Q: What does LAK ΔSCF on r2SCAN geometries give for a Zr atom (bonded to 6 O at 2.07 to 2.31 Å and 1 F at 2.16 Å; bonded to the added F; 2.8 Å into the orthorhombic Hf0.5Zr0.5O2 from the electrode's outer plane that the polarization points towards) at interstitial F (1.1 Å outside the electrode's outer plane that the polarization points towards) in a stack of TiN(111)/orthorhombic Hf0.5Zr0.5O2/TiN(111) stack (remark: atoms' shifts narrowly missed their lab check; one small model of the interface; the stack's own moments are left out; a final state screened by an electron from the metal, up to 1 eV under the poorly screened one; the oxide's binding energies are probably too high)?
A: The Zr 3d binding energy relative to gas-phase ZrF4 (solid referenced to the Fermi level, gas to the vacuum level) is -9.17 eV.